First-principles data

With r²SCAN+SOC, we obtain for p-type transport in CrVO4-type indium phosphate in #63 a Seebeck coefficient (1e+18 cm⁻³ doping, 600 K) of 664 μV K⁻¹, a Seebeck coefficient (1e+19 cm⁻³ doping, 600 K) of 466 μV K⁻¹, a Seebeck coefficient (1e+20 cm⁻³ doping, 600 K) of 274 μV K⁻¹ and a Seebeck coefficient (1e+21 cm⁻³ doping, 600 K) of 126 μV K⁻¹.